| Compound | Case | Method | Remark | +4/+3 transition level above the VBM of bixbyite In2O3 [eV] | +3/+2 transition level above the VBM of bixbyite In2O3 [eV] |
|---|---|---|---|---|---|
| O vacancy with 2 N in place of 2 O beside it near the interface of amorphous Al2O3 on bixbyite In2O3(001) | at a depth of 0.0 Å from interface 1 in bixbyite In2O3 | HSE06 | one site in one model; one charge is only metastable; includes a wider rearrangement of the stack; this method missed its lab check | 2.82 | 3.06 |